Simulation summary

rhombohedral TaV<sub>2</sub>MoSe<sub>6</sub> in R3, No. 146, +0.75% biaxial strain in the (0001) plane; PBE (remark: doubtful); electronic density of states near the Fermi level (within about 0.2 eV) 0.474 states/eV per atom; largest single-site spin moment (m<sub>max</sub>) 1.922 Bohr magnetons; strain energy per atom 0.444 meV/atom; average in-plane normal stress (+ tensile, − compressive) 0.535 GPa
hexagonal PdCo<sub>3</sub> in P-6m2, No. 187; rSCAN; electronic density of states near the Fermi level (within about 0.2 eV) 0.824 states/eV per atom; average Fermi velocity 3.549 10⁵ m/s; spin polarisation in the vicinity of the Fermi level -66.37 %; largest single-site spin moment (m<sub>max</sub>) 1.971 Bohr magnetons
full-Heusler MnCo<sub>2</sub>Sb; PBE (remark: doubtful); electronic density of states near the Fermi level (within about 0.2 eV) 0.339 states/eV per atom; spin polarisation in the vicinity of the Fermi level 37.43 %
Cr in Im-3m, at 6 GPa; PBEsol; electronic density of states near the Fermi level (within about 0.2 eV) 0.676 states/eV per atom; average Fermi velocity 5.499 10⁵ m/s; Drude plasma energy ħω_p averaged over directions 7.455 eV; direction-averaged resistivity scaling figure of merit (ρ<sub>0λ</sub>) 5.633 10⁻¹⁶ Ω m²
cubic KLaHfNbO<sub>6</sub> in F-43m, No. 216; vdW-DF-C09; electronic density of states near the Fermi level (within about 0.2 eV) 0.257 states/eV per atom
Ni4YNaSi2 in #187; LDA; electronic density of states near the Fermi level (within about 0.2 eV) 0.593 states/eV per atom
tetragonal BaCaW<sub>2</sub>S<sub>6</sub> in P4/mmm, No. 123, on the lattice of SrCaW2S6; PBEsol (remark: doubtful); electronic density of states near the Fermi level (within about 0.2 eV) 0.319 states/eV per atom
ZrWTi2N4 in P-3m1, +4.5% shear strain between [1-100] and [11-20]; PBEsol; electronic density of states near the Fermi level (within about 0.2 eV) 0.549 states/eV per atom; strain energy per atom 10.86 meV/atom; shearing stress (τ) 7.581 GPa